Computed values

At the DFT-PBE level, geikielite (MgTiO3) (-1% equibiaxial strain in (0001)) shows an a of 5.045 Å, a length of lattice vector c of 14.11 Å, a ρ of 3.849 g/cc, an average nearest-neighbor distance of 1.904 Å, a minimum distance from Ti to its nearest neighbors of 1.868 Å and a longest center-to-vertex distance in the Ti coordination polyhedron of 1.868 Å. Experiment gives unstrained MgTiO3 (R-3) a density of 3.85 g/cm³. Experiment gives unstrained MgTiO3 (geikielite, ilmenite type, R-3) a = 5.054, c = 13.898 Å (299 K, X-ray diffraction).
At the PBEsol+D3(BJ) level, ordered InSe0.5S0.5 (P-3m1, No. 164) (+1% equibiaxial strain in (0001)) shows a computed VBM–CBM gap of 0.41 eV.